compound & space group & method & θD from the mean sound velocity [K] \\
\hline
orthorhombic Ge6 Mo1 V2 & C222 & DFT-r2SCAN & 517.3 \\